Simulation summary

Task: estimate the PBEsol result for Zr4CN (Imma).
Answer: shear modulus 51 GPa and Young's modulus (Y) 137 GPa